Li on Ga's site next to Si on Ga's site in wurtzite GaN [P63mc] (charge +1, spin 1, about C1 symmetry, nucleus: N with 3 Ga at 1.90 to 1.92 Å and 1 Li at 1.93 Å, 3.37 Å from the atom with the most spin) was studied in DD-PBE0 on HSE06 geometries, where its ¹⁴N isotropic hyperfine coupling constant equals 3.58 MHz, its axial part b of the ¹⁴N hyperfine interaction (A∥ = a_iso + 2b) equals 2.25 MHz, its ¹⁴N NQCC equals -1.36 MHz and its atomic spin population (Voronoi partitioning) equals 0.099 electrons.
B-site Cu in cubic boron nitride (charge 0, spin 1, about C2v symmetry, nucleus: N with 3 B at 1.49 to 1.53 Å and 1 Cu at 1.79 Å, 1.79 Å from the atom with the most spin, mean of 2 alike) was studied in DD-PBE0 on HSE06 geometries, where its ¹⁴N isotropic hyperfine coupling constant equals 2.99 MHz, its axial part b of the ¹⁴N hyperfine interaction (A∥ = a_iso + 2b) equals 3.48 MHz, its ¹⁴N NQCC equals -1.53 MHz and its atomic spin population (Voronoi partitioning) equals 0.130 electrons.